| crystal | symmetry | method | remark | result |
|---|---|---|---|---|
| Ba<sub>2</sub>MnVSb<sub>4</sub> | I-4m2 | MACE-MPA-0 (machine-learned potential) | not the ground state; without LO-TO splitting | ω<sub>max</sub>(Γ) 190 cm⁻¹ |
| Ba<sub>4</sub>MgZnAs<sub>4</sub> | I222 | PBE | - | formation energy -0.99 eV atom⁻¹ |